Simulation summary

indium(I) sulfide (space group No. 166), neutral In_i, in the indium-rich limit, using a cell of 24 atoms / GGA-PBEsol / formation energy: 0.79 eV
Pt2IrS6 (space group No. 12), neutral V_Pt, 27-site supercell, all Δμ = 0 relative to the elemental phases / rVV10 / formation energy: 2.96 eV
TiSn3S6Se2 (space group P-3m1), neutral S interstitial, 36-atom cell, from the pure elements / HSE06+D3(BJ) (remark: doubtful: it includes the strain energy of another functional's geometry) / formation energy: 1.17 eV
GaCuLa (space group No. 157), neutral H_i, 27-site supercell, all Δμ = 0 relative to the elemental phases / PET-OMat-S (machine-learned potential) / formation energy: -0.53 eV
SnBa3O (space group No. 74), neutral V_Ba (12-fold site), 30-site supercell, all Δμ = 0 relative to the elemental phases / SevenNet-0 (machine-learned potential) / formation energy: 1.05 eV
Ni5Ir (space group No. 12), neutral V_Ni (site 2 of 3), in the iridium-rich limit, using a cell of 36 atoms / PET-OMat-S (machine-learned potential) / formation energy: 1.52 eV
Fe12B5Si (space group No. 71), neutral V_Fe (14-fold site), 36-site supercell, all Δμ = 0 relative to the elemental phases / HSE (remark: doubtful: it includes the strain energy of another functional's geometry) / formation energy: 1.53 eV
La8Ge5Sb (space group No. 82), neutral La_i, 28-site supercell, all Δμ = 0 relative to the elemental phases / HSE (remark: doubtful: it includes the strain energy of another functional's geometry) / formation energy: 2.15 eV
Zn3CdMg3O7 (space group No. 8), neutral V_Zn (site 2 of 3), 28-site supercell, all Δμ = 0 relative to the elemental phases / r²SCAN / formation energy: 6.24 eV
PdPt3Y2Ge4 (space group No. 115), neutral V_Pt (4-fold site), 30-site supercell, all Δμ = 0 relative to the elemental phases / rev-vdW-DF2 (remark: doubtful: it includes the strain energy of another functional's geometry) / formation energy: 1.44 eV
Al3Cu2Ag3 (space group No. 156), neutral V_Al (next to 6 Ag and 6 Al), 32-site supercell, all Δμ = 0 relative to the elemental phases / WC (remark: doubtful: it includes the strain energy of another functional's geometry) / formation energy: 0.85 eV
Bi5Sb7 (space group No. 8), neutral Sb_Bi (site 1 of 3), in the bismuth-rich limit, using a cell of 36 atoms / DFT-LDA / formation energy: 0.00 eV